B1 titanium(IV) carbide, -1% uniaxial strain along [110] / GFN1-xTB (tight binding) / E(ε) − E(0): 1.079 meV atom⁻¹ / uniaxial stress (tension positive): -3.636 GPa